First-principles data

Calculations on a rutile TiO2 supercell (8 formula units) with 3 Si substituting for Ti (one quasi-random cell, stress-free, space group P-1, the ideal rutile cell's axes a ≤ b, single domain at 0 K and fixed strain) with PBEsol (remark: the same calculation in r2SCAN+rVV10 missed its lab check; functionals give different space groups; undoped rutile TiO2 comes out much too soft) yield a large-signal permittivity along b over ±1 MV/cm of 46.0, a change in polarization along b on applying 1 MV/cm of 3.99 μC cm⁻² and an energy stored per unit volume in a 1 MV/cm field parallel to b of 1.97 J/cm³.
With r²SCAN+rVV10 with PBEsol's Born charges and ε∞, we obtain for the perovskite phase of LaAlO3 (-1% biaxially strained (001) film, I4/mcm structure, pseudo-cubic axes a ≤ b, single-domain fixed-strain response at 0 K) (remark: not checked against measurements) a large-signal ε_r (E ⊥ film plane, ±1 MV/cm) of 27.2, a P_ind normal to the film (E = 1 MV/cm) of 2.32 μC cm⁻² and a dielectric energy storage density under a field of 1 MV/cm perpendicular to the film of 1.14 J/cm³.
Calculations on the perovskite phase of KNbO3 (0% biaxially strained (001) film, R3m structure, pseudo-cubic axes a ≤ b, single-domain fixed-strain response at 0 K) with r²SCAN+rVV10 with PBEsol's Born charges and ε∞ (remark: this method missed its lab check; the cell is polar, so this may be a frozen ferroelectric's response) yield a large-signal ε_r (E ⊥ film plane, ±1 MV/cm) of 44.4, a through-thickness polarization induced by a 1 MV/cm field (polarity with the weaker response) of 3.19 μC cm⁻² and a stored energy density at an out-of-plane field of 1 MV/cm in the stiffer direction of 1.52 J/cm³.
With LDA, we obtain for anatase TiO2:Nd (2 Nd replacing Ti, 1 O vacancy, 16-formula-unit cell) (minimum-energy configuration among those examined, no residual stress, sp. gr. P1, anatase parent-cell axes (a ≤ b), monodomain at constant strain and 0 K) (remark: the same calculation in r2SCAN+rVV10 missed its lab check; the cell is polar, so this may be a frozen ferroelectric's response) a large-signal permittivity along b over ±1 MV/cm of 63.1, an electric-field-induced polarisation at 1 MV/cm along the stiffer of +b and −b of 4.66 μC cm⁻², a b-axis energy storage density (ESD) at 1 MV/cm in the stiffer sense of 2.05 J/cm³, an induced dipole moment per unit volume at 1 MV/cm along the dielectrically softer sense of b of 6.33 μC cm⁻² and a stored energy density U under an electric field of 1 MV/cm in the more polarizable sense along b of 2.07 J/cm³.